First-principles data

compound	space group	case	method	remark	result
gas-phase reaction Mo(NEtMe)4 → MoH(NEtMe)3 + MeN=CHMe	-	-	ωB97M-V//PBE0-D3(BJ)	not checked against measurements; the saddle lies below the separated products; the products need a change of spin	activation enthalpy at 298 K (one step) 115.8 kJ/mol; Gibbs energy of activation at 298 K and 1 bar (one step) 119 kJ/mol; Gibbs energy of activation at 500 K and 1 bar (one step) 120 kJ/mol; Gibbs energy of activation at 700 K and 1 bar (one step) 120 kJ/mol
Ru(acac)3* + O* → Ru(CH3C(O)CHC(CH2)O)(acac)2* + OH* on Ru(10-15)	-	acac: acetylacetonate	r2SCAN+rVV10//rev-vdW-DF2	this method puts whole depositions too far uphill	reaction energy (each species adsorbed separately) -0.46 eV
bare β-Ga2O3(010)	-	reaction GaCl3(py)* + pyridine(g) → GaCl3(py)2* (py = pyridine) at a top Ga atom (originally bonded to 3 O), 1.37 nm² cell	RPBE//r2SCAN+rVV10	not checked against measurements; a state may be metastable; crowded by its periodic images; the surface is metastable, as it has a lower form	reaction energy of the ligand's uptake 1.08 eV
amorphous In-Ga-Zn-O (In:Ga:Zn = 2:1:2)	-	Zn atom (with a share of the trapped electrons; neighbours O at 1.92, 1.98 and 2.07 Å; nearest metal In at 2.62 Å; 4.04 Å from the defect) at interstitial H (charge -1; as a hydroxyl; nearest metals Zn at 2.4 Å, Zn at 2.4 Å, Zn at 2.6 Å, In at 2.9 Å and In at 3.0 Å)	r2SCAN meta-GGA	such values missed their lab check; a learned potential made the glass; it may ionize in a larger cell; metals trap two of the electrons, and in HSE06 such forms are almost never as stable as charge +1; includes a lasting rearrangement of the glass	quadrupole coupling C_Q of ⁶⁷Zn 15.3 MHz; field-gradient asymmetry η 0.60
monoclinic zirconium dioxide	P21/c	point defect Fe_Zr, charge +1, spin 5/2, about C1 symmetry, nucleus: Zr with 7 O at 2.04 to 2.29 Å, 3.15 Å from the atom with the most spin	r2SCAN on HSE06 geometries	hardly checked against measurements for such a metal; the isotropic part is numerically unsure by about 3 MHz; the isotropic part lacks core polarization; in a test radical the isotropic part was over 25% off the all-electron value	isotropic ⁹¹Zr hyperfine coupling a -2.34 MHz
the aqueous cleavage of the Ge-H bond of Ge(OH)3-H by water	-	3 further explicit waters, in pure water, associative path	ωB97M-V/SMD//B3LYP-D4	this method missed its lab check; the change with temperature is unreliable; ωB97M-V's barriers for Ge and SiGe are far above those from measured etch rates	Gibbs energy barrier at 80 °C (largest rise from the reactants or any minimum reached first) 154.6 kJ/mol; log10 of the Eyring rate per bond in s⁻¹ (80 °C, in pure water) -10.0; Gibbs energy barrier at 160 °C (largest rise from the reactants or any minimum reached first) 168.2 kJ/mol; log10 of the Eyring rate per bond in s⁻¹ (160 °C, in pure water) -7.3
Si(100)-(2×1), with one Cl on each dimer atom	-	etch step Cl2(g) → Cl (held as an anion, near the surface but with no covalent bond to it) + Cl (on a further Si and a further Si), with the surface's Si-Si parted (the first reaction of Cl2 near the Si-Si back bond of (*Si)SiCl3; once the site has reacted with 2 Cl2), 1.18 nm² cell	rev-vdW-DF2//r2SCAN+rVV10	not checked against measurements; includes the strain of a crowded layer	adsorption energy before reaction (negative if bound) -0.17 eV; reaction energy (from the separated reactants to the product) 0.40 eV
amorphous In-Ga-Zn oxide (In:Ga:Zn = 1:2:1)	-	O atom (bonded to 1 In, 1 Ga and 2 Zn at 1.93 to 2.29 Å), defect-free, quenched sample 2	r2SCAN meta-GGA	such values missed their lab check; a learned potential made the glass; the sign means little, as η is near 1	quadrupole coupling C_Q of ¹⁷O 2.21 MHz; field-gradient asymmetry η 0.91
α-cristobalite SiO2(101) with 4.9 Q³ silanols/nm²	-	N atom (in C8H26N4Zr; bonded to 2 C and Zr; one of 2 alike) of reacted Zr(NMe2)4 (turned into C8H26N4Zr (with H2 from the slab, on O)), surface concentration Γ = 0.61 nm⁻²	PBEsol ΔSCF on r2SCAN+rVV10 geometries	not checked against measurements; other products may be lower	core-level N 1s binding-energy shift (relative to N bonded to 2 C and Zr in gaseous Zr(NMe2)4) 0.55 eV
isolated neutral He–Hg atom pair	-	vs. E_cm, classical scattering on the repulsive part of V(r), lowest state found	scalar-relativistic ωB97M-V	not checked against measurements	momentum-transfer cross section (at 100 eV) 1.86 Å²; momentum-transfer cross section (at 300 eV) 0.960 Å²; momentum-transfer cross section (at 1000 eV) 0.416 Å²; momentum-transfer cross section (at 3000 eV) 0.166 Å²
Mo(110), with half a layer of O in threefold hollows (2×1), after adsorbing 7.2 Cl per nm²	-	reaction Cl(g) → Cl(surface), 1.12 nm² cell	rev-vdW-DF2//r2SCAN+rVV10	r2SCAN+rVV10 missed its lab check; a rebuilt layer, which a real surface needn't reach	mean reaction energy (from zero up to this coverage) -3.35 eV
4H-silicon carbide	-	point defect Ir_C, 4H, C(k) site, q = +1	HSE06 hybrid DFT	from a small supercell, whose images affect the defect strongly	distance from Ir to Si (the 3 nearest Si) 2.18 Å; stretching force constant between Ir and Si (the 3 nearest Si) 20.8 eV/Å²; distance from Ir to Si (the 4th nearest Si) 2.20 Å; stretching force constant between Ir and Si (the 4th nearest Si) 18.8 eV/Å²
Pca2₁ Hf0.5Zr0.5O2 with 6.25% Co on cation sites, compensated by vacancies on 3.12% of O sites	-	no applied stress, one quasirandom Hf15Zr15Co2O62 supercell, single-domain homogeneous reversal, Pbcm-mediated, O crossing from one side of the cation planes to the other	r2SCAN+rVV10	-	mean travel of the anions relative to the cations 0.751 Å; effective charge of an anion over its travel -1.99 e
isolated neutral Co–Kr atom pair	-	pair energy minus the sum of the isolated-atom energies, lowest state found	scalar-relativistic ωB97M-V	not checked against measurements	interaction energy (0.25 Å apart) 9967.9 eV; interaction energy (0.3 Å apart) 6597.1 eV; interaction energy (0.35 Å apart) 4381.3 eV; interaction energy (0.4 Å apart) 3001.7 eV; interaction energy (0.45 Å apart) 2141.3 eV; interaction energy (0.5 Å apart) 1572.3 eV
YF3(010) surface	-	reaction Y(CH3)3* → Y vacancy + Y(CH3)3(g) at a top Y atom (originally bonded to 8 F), lateral cell area of 1.66 nm²	rev-vdW-DF2//r2SCAN+rVV10	not checked against measurements	desorption energy of the etch product 4.14 eV
Ga dangling bond (backed by three N) with Si in place of the Ga near the interface of SiO2 on the polar faces of Al0.25Ga0.75N	-	depth 0.6 Å in Al0.25Ga0.75N from interface 1 between metal-polar (0001) Al0.25Ga0.75N and SiO2	TASK	one site in one model; its depth differs with its charge; the same calculation in HSE06 missed its lab check	transition level above valence band of Al0.25Ga0.75N (+2/+1) 1.81 eV
bare RuAl(110)	-	F atom (in F5Mo; bonded to Mo, and to Al of the surface; F-Mo 2.20 Å, F-surface Al 1.83 Å; one of 2 alike) of reacted MoF6 (split into F5Mo (on Al and Ru) and F (on Al and Ru)), coverage 1.00 per nm²	r2SCAN on r2SCAN+rVV10 geometries	other products may be lower	Bader charge of F (ground state) -0.82 e; Bader charge of F (with the core hole, counting its charge) -0.10 e; adsorbate's gain of Bader electrons with the core hole (which overstates the charge transfer) 0.48
WF6 adsorbed on bare α-Al2O3(0001)	-	coverage 0.73 per nm², intact	RPA@PBEsol//r2SCAN+rVV10	not checked against measurements; partly dissociated, with a bond stretched by over 18%; at best metastable, as a reacted form is lower in r2SCAN+rVV10; a bond of the surface opens	adsorption energy (negative if bound) -1.93 eV
aqueous oxidation of the Si-H bond of Si(OSiH3)3-H (a cluster model of silicon's native oxide) by H2O2 with HCl	-	3 additional explicit water molecules, 1 M preassociated etchant, stepwise oxidation	r2SCAN-D4/SMD//B3LYP-D4	this method missed its lab check	Gibbs energy barrier at 25 °C (largest rise from the reactants or any minimum reached first) 85.1 kJ/mol; log10 of the Eyring rate per bond in s⁻¹ (25 °C, 1 mol/L of preassociated etchant) -2.1
gaseous Ru(NMe2)3	-	name: tris(dimethylamido)ruthenium	B2GP-PLYP-D3(BJ)//ωB97X-D3(BJ)	not checked against measurements	vertical ionization energy 7.13 eV; adiabatic ionization energy 5.93 eV; vertical electron affinity 0.55 eV; adiabatic electron affinity 0.67 eV; anion vertical detachment energy 0.63 eV
elementary step AlFI* → AlF* + I* at the Al/Co-terminated (110) surface of CoAl	-	-	harmonic transition-state theory on r2SCAN+rVV10//rev-vdW-DF2	the same calculation in rev-vdW-DF2 missed its lab check on barriers; a bond is so stretched that an adsorbate may be little more than its pieces; the slab's lower magnetic state isn't used	log10 of the forward rate constant in s⁻¹ (200 °C) 10.3; log10 of the forward rate constant in s⁻¹ (300 °C) 10.8; log10 of the forward rate constant in s⁻¹ (400 °C) 11.1
bare W(110)	-	C atom (in C2H5Al; bonded to 2 H, C and Al) of reacted AlEt3 (split into C2H5Al (on W) and 2 × C2H5 (on W)), coverage 0.88 per nm²	r2SCAN on r2SCAN+rVV10 geometries	other products may be lower	Bader charge of C (ground state) -0.64 e
gas-phase dissociation ZnCl2(thf) → ZnCl2 + THF	-	thf: tetrahydrofuran	PBE0-D3(BJ)//ωB97X-D3(BJ)	not checked against measurements	bond dissociation energy at 0 K 0.76 eV
interstitial carbon within the layer of free-standing single-layer 2H-MoSe2	-	-	HSE06 hybrid DFT	the same atoms are lower as another defect; such sites, shapes and spins missed their lab check	net spin moment (charge 0) 0.0 μB; distance from the C atom to its nearest neighbour, Mo (charge 0) 2.06 Å; Bader charge of the C atom (charge 0) -0.73 e; net spin moment (charge -1) 1 μB; distance from the C atom to its nearest neighbour, Mo (charge -1) 2.07 Å; Bader charge of the C atom (charge -1) -0.73 e